DFT results

1. Ba3 Ir1 O6 Tl1 (space group R-3c), Ir-193 Mossbauer data: r²SCAN isomer shift against Ir metal (Ir) -1.39 mm/s
2. Al1 Ir2 Mg3 Y3 (space group P-62m), Ir-193 Mossbauer data: r²SCAN isomer shift against Ir metal (Ir) 1.87 mm/s